DFT results

1. zirconium disulfide, 2D sheet, +4% uniaxial strain along the shortest lattice vector, other dimensions fixed: r²SCAN ionization potential 6.82 eV
2. Ge4S3Se, sheet, on the lattice of Sn4S3Se: LDA ionization potential 5.47 eV
3. Sn3S2Se4, sheet: r²SCAN (remark: doubtful) ionization potential 6.50 eV
4. MoSe2, sheet: HSE03 ionization potential 5.63 eV
5. Ga1 In2 Sb3 Se6 Te3, 2D sheet: PBE (remark: doubtful) ionization potential 4.52 eV
6. Sb3 Sc1 Se2 Te4, 2D sheet: PBE (remark: doubtful) ionization potential 4.84 eV
7. Al4TeSeS2, sheet: WC (remark: doubtful) ionization potential 5.14 eV
8. WMoSe4, sheet: RPBE ionization potential 5.05 eV
9. tin monosulfide, 2D sheet: LDA ionization potential 4.61 eV
10. Sb2S3, sheet: HSE03 ionization potential 5.83 eV
11. SnSe, sheet: PBEsol ionization potential 4.11 eV
12. arsenic triselenide, 2D sheet, +1.6% uniaxial strain along the shortest lattice vector, other dimensions fixed: PBE ionization potential 5.01 eV
13. S4 Se2 W3, 2D sheet: PBE (remark: doubtful) ionization potential 5.16 eV
14. ordered Hf0.5Ti0.5S2, 2D sheet: PBE ionization potential 6.12 eV
15. Bi1 In1 Sb2 Te6, 2D sheet: r²SCAN (remark: doubtful) ionization potential 5.05 eV
16. CoCl2, sheet: HSE06 ionization potential 8.15 eV
17. CdSn3O4, sheet, +1% uniaxial strain in its plane, at right angles to a shortest lattice vector: HSE06@PBE (remark: doubtful) ionization potential 5.11 eV
18. molybdenum sulfide selenide, 2D sheet: PBE (remark: doubtful) ionization potential 5.46 eV
19. Sb2 Se1 Te2, 2D sheet: RPBE ionization potential 4.94 eV
20. Sn2NBr, sheet, -0.8% uniaxial strain in its plane, at right angles to a shortest lattice vector: PBE ionization potential 5.41 eV
21. Mn1 O3 P1, 2D sheet: WC (remark: not the ground state) ionization potential 6.68 eV
22. tungsten disulfide, 2D sheet, uniaxially strained in-plane by +2%, normal to a shortest lattice vector, remaining dimensions unchanged: PBE ionization potential 5.66 eV
23. Cd2PI, sheet: PBE ionization potential 4.28 eV
24. tin diselenide, 2D sheet, lattice parameters set to ZrSe2 values: r²SCAN ionization potential 6.31 eV
25. Sb2 Se2 Te1, 2D sheet: PBEsol (remark: doubtful) ionization potential 4.94 eV
26. S2 Sn1 Zn1, 2D sheet: PBEsol (remark: doubtful) ionization potential 6.47 eV
27. ordered InTe0.5Se0.5, 2D sheet, biaxial strain ε∥ = -3%: LDA (remark: doubtful) ionization potential 5.31 eV
28. ordered MoS1.5Se0.5, 2D sheet: LDA (remark: doubtful) ionization potential 6.23 eV
29. In1 S3 Sb1, 2D sheet: AM05 ionization potential 5.93 eV
30. O2 S3 Se1 Ti1 Zr1, 2D sheet, biaxial strain ε∥ = +2%: PBEsol (remark: doubtful) ionization potential 5.44 eV
31. SnAsSe3, sheet, +2.4% uniaxial strain in its plane, at right angles to a shortest lattice vector: PBEsol ionization potential 5.16 eV
32. W2MoS3Se3, sheet, +1.2% uniaxial strain in its plane, at right angles to a shortest lattice vector: PBEsol (remark: doubtful) ionization potential 5.38 eV